Simulation summary

We ran PBEsol+DMFT on a neutral manganese-on-arsenic antisite in trigonal MnZr₃Sc₃As₂ in P31m, #157 (cell size N_atoms = 27) and found that its maximum long-time d-shell magnetic moment in the paramagnetic phase is 2.592 Bohr magnetons and its largest instantaneous d-shell magnetic moment is 3.037 Bohr magnetons.
When a substitutional copper impurity at the zinc site (6-fold site) in orthorhombic Zn₂NiO₄ in Imma, #74 (1 of 8 replaced) is calculated with PBEsol+DMFT, the maximum long-time d-shell magnetic moment in the paramagnetic phase is 1.673 Bohr magnetons and the largest instantaneous d-shell magnetic moment is 1.760 Bohr magnetons.